DFT results

WMoO6 in Amm2, +1% biaxial strain in the (001) plane / DFT (PBEsol) / maximum first-shell Mo–neighbour separation r_max 1.899 Å / strain component in the direction normal to (001) -0.953 %
Mo₃HfN₄ in P2/m, monoclinic, -1% (001) biaxial strain / DFT (PBE) / maximum first-shell Mo–neighbour separation r_max 2.214 Å / strain component in the direction normal to (001) 0.494 %